Calculated properties

[rVV10] Ga2AlBP4 (No. 25) (remark: doubtful): hole mass (harmonic mean over directions) = 0.901 m_e